Simulation summary

Crystal; System; Functional; Remark; Transition-state energy relative to the initial state, excluding zero-point energy [eV]
outward diffusion of N at the Si-terminated hexagonal MoSi₂(101̄1) surface; weakest-bound of 7 N adatoms per supercell (9.8 atoms/nm²), from its preferred site 2.15 to 4.3 Å below the surface to its preferred subsurface site in the top 2.15 Å, others still adsorbed; r2SCAN+rVV10 on rescaled rev-vdW-DF2 geometries; "not checked against measurements; the layer reconstructs the surface, and other reconstructions may be lower; a whole plane shifted sideways, so it may depend on the slab's size; not the effective barrier, as the route passes a lower minimum that would trap the atom"; 0.28